{"formula": "LaRh3C", "sg": "Pm-3m", "xc": "r2SCAN", "remark": "metallic, and in good metals electrons carry most of the heat", "B/G ratio": 3.49, "v_l [km/s]": 5.14, "speed of sound (transverse waves) [km/s]": 2.34, "v_m [km/s]": 2.64, "Debye characteristic temperature [K]": 317, "κ_L,min [W m⁻¹ K⁻¹]": 0.89}
{"formula": "CsPm(SeO4)2", "sg": "P-3", "xc": "HSE06", "remark": "4f levels left out", "calculated electronic band gap [eV]": 6.20}
{"formula": "Ca2TiWO6", "sg": "P2_1/c", "xc": "r2SCAN+U", "avg. Bader charge (Ca) [e]": 1.60, "avg. Bader charge (Ti) [e]": 2.35, "avg. Bader charge (W) [e]": 2.51, "avg. Bader charge (O) [e]": -1.34}
{"formula": "Pd3PtAu2", "sg": "P4/mmm", "xc": "r2SCAN", "mean atomic volume [Å^3/atom]": 15.8}